With LDA, we obtain for a sheet of TiTe2 a vacuum work function of 5.0 eV.

With LDA, we obtain for a 2D sheet of WMo2SnTe8 (remark: doubtful) a vacuum work function of 4.8 eV.

With PBE, we obtain for a 2D sheet of CuSnO2 a vacuum work function of 5.1 eV.

Calculations on a 2D sheet of NiO with HSE03 (remark: doubtful: this k-mesh is coarse for a metal) yield a vacuum work function of 5.1 eV.

Calculations on a 2D sheet of HfPtZr2Te8 with PBEsol yield a vacuum work function of 4.8 eV.

With LDA, we obtain for a 2D sheet of WReS4 a vacuum work function of 4.7 eV.

With WC, we obtain for a 2D sheet of TaSe2 (+2% uniaxial strain in its plane, at right angles to a shortest lattice vector) a vacuum work function of 5.4 eV.

Calculations on a 2D sheet of TaRe2S5Se (-1.2% uniaxial strain in its plane, at right angles to a shortest lattice vector) with r2SCAN (remark: doubtful) yield a vacuum work function of 4.6 eV.

With PBEsol, we obtain for a 2D sheet of TiSn2S3Se3 (remark: doubtful) a vacuum work function of 6.0 eV.

With PBE, we obtain for a 2D sheet of SnSSe (on the lattice of WSSe) (remark: doubtful) a vacuum work function of 5.4 eV.

With revPBE, we obtain for a 2D sheet of TiFeCl6 a vacuum work function of 5.7 eV.

With PW91, we obtain for a 2D sheet of GeBiSbS4 (+1.6% biaxial strain in its plane) (remark: doubtful) a vacuum work function of 6.0 eV.

With PBEsol, we obtain for a 2D sheet of VSnSe4 a vacuum work function of 5.4 eV.

With PBE, we obtain for a 2D sheet of Zr2Sn2SSe7 a vacuum work function of 5.8 eV.

Calculations on a 2D sheet of HfMoS4 (on the lattice of WMoS4) with BLYP yield a vacuum work function of 5.7 eV.

With SCAN, we obtain for a sheet of TaMoSe4 (+1% uniaxial strain in its plane, at right angles to a shortest lattice vector) a vacuum work function of 5.6 eV.